the reaction (CH3)2NNH2* → N(CH3)2* + NH2* on Ru(0001) precovered with 1.9 (EtCp) per nm² (A = 1.59 nm²) was studied in harmonic transition-state theory on optB88-vdW//rev-vdW-DF2 (remark: the same calculation in rev-vdW-DF2 missed its lab check on clean surfaces' barriers; may be too fast, as any rise to the separated fragments isn't counted), where its lg(k_fwd/s⁻¹) at 200 °C equals 11.5, its lg(k_fwd/s⁻¹) at 300 °C equals 11.8 and its lg(k_fwd/s⁻¹) at 400 °C equals 12.0.
the reaction Mo(acac)* + O* → Mo* + CH3C(O)2CHC(CH3)O* on Mo(110) (acac: acetylacetonate) was studied in harmonic transition-state theory on r2SCAN+rVV10//rev-vdW-DF2 (remark: the same calculation in rev-vdW-DF2 missed its lab check on barriers; only an estimate, as no saddle converged), where its log10(k_f/s⁻¹) at 200 °C, per site at unit coverages equals -2.3, its log10(k_f/s⁻¹) at 300 °C, per site at unit coverages equals 0.3, its log10(k_f/s⁻¹) at 400 °C, per site at unit coverages equals 2.1 and its log10 k_b (s⁻¹ per site, unit coverages) at 300 °C equals 10.8.